Calculated properties

Rb4K2OTe2 (I4/mmm) was studied in HSE06 hybrid DFT (remark: doubtful: it includes the strain energy of another functional's geometry), where its energy of mixing from Rb6OTe2 and K6OTe2 in the Fm-3m structure equals 3.134 meV/atom.